DFT results

| Compound | System | Method | Remark | ⁶⁷Zn isotropic hyperfine parameter A_iso [MHz] | Smallest-magnitude principal value of the ⁶⁷Zn hyperfine tensor [MHz] | Principal ⁶⁷Zn HFCC (middle in magnitude) [MHz] | ⁶⁷Zn HFC tensor principal value of greatest magnitude [MHz] |
|---|---|---|---|---|---|---|---|
| amorphous In-Ga-Zn-O (In:Ga:Zn = 4:1:1) | Zn atom (neighbours O at 1.87, 1.91 and 1.93 Å; nearest metal In at 3.05 Å; 1.96 Å from the defect) at an O vacancy holding one H (charge 0; as H on metal; the missing O was bonded to 1 In and 2 Ga; nearest metals In at 1.9 Å, Zn at 2.0 Å, In at 2.4 Å, In at 2.5 Å and Ga at 3.4 Å) | r2SCAN meta-GGA | not checked against measurements; a learned potential made the glass; the structure isn't a minimum in HSE06; the isotropic part lacks core polarization; this form is never the stable one in HSE06 | 7.4 | 0.7 | 3.2 | 18.3 |
| amorphous In-Ga-Zn-O (In:Ga:Zn = 1:3:2) | Zn atom (neighbours O at 1.90, 1.94 and 2.06 Å; H at 1.62 Å; nearest metal Ga at 2.99 Å; 1.62 Å from the defect) at interstitial H (charge 0; as H on metal; nearest metals Zn at 1.6 Å, In at 2.2 Å, Ga at 2.5 Å, Ga at 3.1 Å and Ga at 3.2 Å) | LAK on r2SCAN geometries | a learned potential made the glass; the structure isn't a minimum in HSE06; the isotropic part lacks core polarization; this form is never the stable one in HSE06 | 17.7 | 12.0 | 12.8 | 28.3 |